First-principles data

Crystal; Space group; Case; Functional; Remark; Result
BaMn2SbBi; P3m1; cell parameters taken from CaMn2SbBi; DFT-LDA; -; "mean density of states in a window of roughly ±0.2 eV centred on EF 0.642 states/eV per atom; largest single-site spin moment (m_max) 3.018 μ_B"
ordered Bi2Se0.5S2.5; -; atomically thin sheet; rev-vdW-DF2; doubtful; electron affinity 5.49 eV
Si2GeN4; P21/m; -; DFT (PBE); -; volume per atom 11.3 Å^3/atom
Zn3InGaO6; R3m; -; DFT (PBEsol); -; "mass per unit volume 6.095 g/cm3; nearest-neighbor distance averaged over all atoms 1.975 Å; unit-cell parameter a 3.294 Å; length of lattice vector c 41.47 Å; ⟨dNN⟩ (Ga site, 5-fold coordination) 1.930 Å"
Zr6NiZn; Pm-3; uniaxial strain ε = -1.6% along [111]; DFT (PBEsol); -; volume per atom 19.4 Å^3/atom
ordered W0.5Mo0.5O3; P21; uniaxial ε_[100] = +2.25%, ε⊥ = 0; r2SCAN meta-GGA; -; computed direct band gap 1.726 eV
InGa4AlP6; R3; -; DFT (PBEsol); -; "mh* (harmonic average over directions) 0.272 m_e; Voigt–Reuss–Hill shear modulus 46.24 GPa; E_VRH 116.6 GPa; C11 148.2 GPa; C12 53.73 GPa"
ordered Ta0.5Nb0.5C; P-6; -; DFT (PBE); -; mean density of states in a window of roughly ±0.4 eV centred on EF 0.519 states/eV per atom
wurtzite MgTe; -; (0001) plane strained biaxially by +2%, remaining dimensions unchanged; PET-OMat-S (machine-learned potential); -; "total energy per atom referenced to zero strain 6.519 meV per atom; mean in-plane stress σ∥ (positive = tensile) 1.470 GPa"
Ta2TiCo9; P-3m1; -1.2% uniaxial strain along [0001]; DFT (PBE); -; "mean density of states in a window of roughly ±0.4 eV centred on EF 1.189 states/eV per atom; total energy per atom referenced to zero strain 2.215 meV per atom; σ (uniaxial, tension positive) -5.009 GPa"
ordered PbTe0.5S0.5; P4/mmm; -; PET-OMat-S (machine-learned potential); -; "Voigt–Reuss–Hill shear modulus 22.64 GPa; E_VRH 58.48 GPa; C11 76.48 GPa; C12 49.14 GPa; C13 15.05 GPa; C33 109.0 GPa"
PbSi7C8; P3m1; at 5 GPa; HSE06 hybrid DFT; doubtful: the step to a band edge, which was taken from another method's bands, may not hold here; computed electronic band gap 0.82 eV